With PBEsol, we obtain for the Ta-Nb-Mo-W compound Ta2Nb4Mo3W3 [Cm] an average DOS within approximately ±0.4 eV of the Fermi level of 0.719 states/eV per atom, a G_VRH of 84.32 GPa, a modulus of elasticity (Hill average) of 227.1 GPa, a highest Gamma-point phonon wavenumber of the calculated cell of 269.4 1/cm, a ΔE_mix vs. P2/m TaNb2Mo3 and P2/m TaNb2W3 of -1.353 meV/atom and a Poisson's ratio (Hill) of 0.346.
With PET-OMat-S+D3(BJ) (machine-learned potential), we obtain for ordered In0.5Ga0.5P [P3m1] (under an applied pressure of 1 GPa) an average lattice thermal conductivity at 300 K of 38.03 W/(m·K), a phonon thermal conductivity κ_ph in the plane normal to c at 300 K of 40.10 W/(m·K), a c-axis κ_lat at 300 K of 33.88 W/(m·K) and a mean phonon thermal conductivity κ_ph at 300 K, excluding phonon-isotope scattering of 39.17 W/(m·K).
Calculations on Cd2Zn2SSe3 [Amm2] with LDA yield an average electron effective mass of 0.07 m₀.
With LDA, we obtain for KNaTeBrCl5 [P1] (remark: doubtful: it includes the strain energy of another functional's geometry) a ΔE_mix vs. P312 KNaTeBr6 and P312 KNaTeCl6 of -0.789 meV/atom.
Calculations on the rubidium manganese selenide RbMnSe2 [I-4m2] with PET-OMat-S (machine-learned potential) (remark: without LO-TO splitting) yield a highest-frequency Γ mode without LO–TO splitting of 232 1/cm.
Calculations on the hafnium palladium silicide Hf2PdSi2 [Immm] (under an applied pressure of 4.5 GPa) with PBEsol yield a volume of 15.8 Å3/atom.
Calculations on LuCaPO [R-3m] with r2SCAN yield an average electron effective mass of 1.62 m₀.
Calculations on Fe4Al3 [I4/mmm] (+4.5% uniaxial strain along [001]) with LDA yield a theoretical E_g of 0.00 eV.